Q: What does vdW-DF2 give for Ag_Au⁰ (next to 6 Ag and 7 Au) in PtAu₈Ag₆ (R-3) (30-atom host supercell, chemical potentials taken from the elemental phases) (remark: doubtful: it includes the strain energy of another functional's geometry)?
A: The formation energy is -0.1 eV.

Task: estimate the PET-OMat-S (machine-learned potential) result for V_Ga⁰ (site 3 of 4) in ordered GaSe₀.₇₅S₀.₂₅ (Pmc2₁) (32-atom host supercell, chemical potentials taken from the elemental phases) (remark: doubtful: it includes the strain energy of another functional's geometry).
Answer: formation energy 2.0 eV